formula & space group & case & theory & result \\
\hline
tetragonal Pt3Y2Ca & P4/mmm, tetragonal & - & PET-OMat-S (machine-learned potential) & elastic stiffness coefficient c44 30.03 GPa; Poisson's ratio from the Hill-averaged bulk and shear moduli 0.333; speed of sound (longitudinal, polycrystalline) 3.507 km/s; transverse sound velocity v_t of the polycrystalline aggregate 1.757 km/s; Debye temperature from elastic wave velocities 210.7 K \\
rhombohedral In5N4As & R3m, rhombohedral & - & MACE-MPA-0 (machine-learned potential) & elastic stiffness coefficient c44 28.27 GPa; Poisson's ratio from the Hill-averaged bulk and shear moduli 0.339; empirical-model Hv 5.018 GPa; speed of sound (longitudinal, polycrystalline) 4.619 km/s; transverse sound velocity v_t of the polycrystalline aggregate 2.282 km/s; Debye temperature from elastic wave velocities 289.2 K \\
rhombohedral Mn3CrW2 & R-3m, rhombohedral & - & PET-OMat-S (machine-learned potential) & elastic stiffness coefficient c44 76.04 GPa; Poisson's ratio from the Hill-averaged bulk and shear moduli 0.351; speed of sound (longitudinal, polycrystalline) 5.267 km/s; transverse sound velocity v_t of the polycrystalline aggregate 2.525 km/s; Debye temperature from elastic wave velocities 363.3 K \\
tetragonal Au12WMg3 & P4/mmm, tetragonal & - & SevenNet-l3i5 (machine-learned potential) & elastic stiffness coefficient c44 12.69 GPa; Poisson's ratio from the Hill-averaged bulk and shear moduli 0.443; speed of sound (longitudinal, polycrystalline) 3.091 km/s; transverse sound velocity v_t of the polycrystalline aggregate 0.990 km/s; Debye temperature from elastic wave velocities 128.1 K \\
Co9InSn2 & P4/mmm & - & PET-OMat-S (machine-learned potential) & elastic stiffness coefficient c44 71.94 GPa; Poisson's ratio from the Hill-averaged bulk and shear moduli 0.364; speed of sound (longitudinal, polycrystalline) 4.685 km/s; transverse sound velocity v_t of the polycrystalline aggregate 2.164 km/s; Debye temperature from elastic wave velocities 307.8 K \\
Ta4CoFe3 & I4/mmm & - & MACE-MPA-0 (machine-learned potential) & elastic stiffness coefficient c44 71.19 GPa; Poisson's ratio from the Hill-averaged bulk and shear moduli 0.381; speed of sound (longitudinal, polycrystalline) 4.531 km/s; transverse sound velocity v_t of the polycrystalline aggregate 1.990 km/s; Debye temperature from elastic wave velocities 275.7 K \\
SrNiSeO6 & P312 & - & MACE-MPA-0+D3(BJ) (machine-learned potential) & elastic stiffness coefficient c44 36.51 GPa; Poisson's ratio from the Hill-averaged bulk and shear moduli 0.314; speed of sound (longitudinal, polycrystalline) 6.068 km/s; transverse sound velocity v_t of the polycrystalline aggregate 3.162 km/s; Debye temperature from elastic wave velocities 454.1 K \\
rhombohedral NbSrSb2 & R-3m, rhombohedral & - & PET-OMAD-S (machine-learned potential) & elastic stiffness coefficient c44 52.41 GPa; Poisson's ratio from the Hill-averaged bulk and shear moduli 0.322; speed of sound (longitudinal, polycrystalline) 3.909 km/s; transverse sound velocity v_t of the polycrystalline aggregate 2.002 km/s; Debye temperature from elastic wave velocities 222.7 K \\
CsLaSeTe & R3m & - & SevenNet-0 (machine-learned potential) & elastic stiffness coefficient c44 13.13 GPa; Poisson's ratio from the Hill-averaged bulk and shear moduli 0.284; speed of sound (longitudinal, polycrystalline) 2.974 km/s; transverse sound velocity v_t of the polycrystalline aggregate 1.633 km/s; Debye temperature from elastic wave velocities 157.7 K \\
hexagonal IrVSi & P-62m, hexagonal & - & MACE-MPA-0 (machine-learned potential) & elastic stiffness coefficient c44 115.8 GPa; Poisson's ratio from the Hill-averaged bulk and shear moduli 0.305; speed of sound (longitudinal, polycrystalline) 5.681 km/s; transverse sound velocity v_t of the polycrystalline aggregate 3.007 km/s; Debye temperature from elastic wave velocities 418.0 K \\
hexagonal W2Zr & P6_3/mmc, hexagonal & on the lattice of TiW2 & SevenNet-0 (machine-learned potential) & elastic stiffness coefficient c44 40.56 GPa; Poisson's ratio from the Hill-averaged bulk and shear moduli 0.423; speed of sound (longitudinal, polycrystalline) 4.863 km/s; transverse sound velocity v_t of the polycrystalline aggregate 1.779 km/s; Debye temperature from elastic wave velocities 231.9 K \\
tetragonal AuPdHf & I4mm, tetragonal & - & PET-OMat-S (machine-learned potential) & elastic stiffness coefficient c44 68.07 GPa; Poisson's ratio from the Hill-averaged bulk and shear moduli 0.338 \\
rhombohedral Hg2Cd2MgS5 & R3m, rhombohedral & - & PET-OMat-S+D3(BJ) (machine-learned potential) & elastic stiffness coefficient c44 13.65 GPa; Poisson's ratio from the Hill-averaged bulk and shear moduli 0.373; speed of sound (longitudinal, polycrystalline) 3.792 km/s; transverse sound velocity v_t of the polycrystalline aggregate 1.707 km/s; Debye temperature from elastic wave velocities 196.3 K \\
trigonal YLaCN2O2 & P3m1, trigonal & - & SevenNet-0 (machine-learned potential) & elastic stiffness coefficient c44 13.48 GPa; Poisson's ratio from the Hill-averaged bulk and shear moduli 0.393; speed of sound (longitudinal, polycrystalline) 5.574 km/s; transverse sound velocity v_t of the polycrystalline aggregate 2.342 km/s; Debye temperature from elastic wave velocities 316.0 K \\
La2ScNi9 & R-3m & - & SevenNet-0 (machine-learned potential) & elastic stiffness coefficient c44 32.91 GPa; Poisson's ratio from the Hill-averaged bulk and shear moduli 0.363; speed of sound (longitudinal, polycrystalline) 4.689 km/s; transverse sound velocity v_t of the polycrystalline aggregate 2.172 km/s; Debye temperature from elastic wave velocities 298.2 K \\
Co2In3 & P-3m1 & - & PET-OMat-S (machine-learned potential) & elastic stiffness coefficient c44 47.54 GPa; Poisson's ratio from the Hill-averaged bulk and shear moduli 0.291; speed of sound (longitudinal, polycrystalline) 4.316 km/s; transverse sound velocity v_t of the polycrystalline aggregate 2.343 km/s; Debye temperature from elastic wave velocities 297.3 K \\